DFT results

Formula  Space group  Method  Remark  Energy of mixing from BaSnO3 and BaPbO3 in the R-3 structure [meV/atom]
Ba2SnPbO6  R3  HSE06  doubtful: it includes the strain energy of another functional's geometry  1.684